Simulation summary

Compound & Space group & Case & Functional & Remark & E_surf [J/m^2] \\
\hline
tetragonal Lu2Au2In(100) & P4/mbm, no. 127 & 7.7 Å film & GGA-PBEsol & - & 1.45 \\
SrAuAs & P63/mmc & (11-20) surface, 11.1 Å film & r²SCAN & - & 0.83 \\
monoclinic Co2Ni3Al2(001) & C2/m, no. 12 & 11.2 Å film & MACE-MPA-0 (machine-learned potential) & - & 2.75 \\
rhombohedral NbAu2Ag(11-20) & R3m, no. 160 & 5.8 Å film & HSE & doubtful: it includes the strain energy of another functional's geometry & 1.26 \\
GaB3N3P & P3m1 & (11-20) surface, 4.3 Å film & rev-vdW-DF2 & doubtful: it includes the strain energy of another functional's geometry & 0.89 \\
monoclinic AgP3O8(110) & C2/m, no. 12 & 8.2 Å film & HISS & doubtful: it includes the strain energy of another functional's geometry & 0.09 \\
hexagonal YCuP(11-20) & P-6m2, no. 187 & 11.7 Å film & WC & doubtful: it includes the strain energy of another functional's geometry & 1.64 \\
orthorhombic Ta2NbAsP2(110) & Amm2, no. 38 & 9.5 Å film & GGA-PBEsol & - & 2.98 \\
La4InGa2 & R-3m & (10-11) surface, 4.5 Å film & r²SCAN & - & 0.83 \\
monoclinic Tl5Cl3Br2(010) & C2/m, no. 12 & 6.6 Å film & PET-OMat-S (machine-learned potential) & - & 0.14 \\
K6O2Se & P-31m & (11-20) surface, 10.3 Å film & HISS+SOC & doubtful: it includes the strain energy of another functional's geometry & 0.28 \\
tetragonal UAsS(100) & P4/nmm, no. 129 & 3.8 Å film & HSE & doubtful: it includes the strain energy of another functional's geometry & 0.89 \\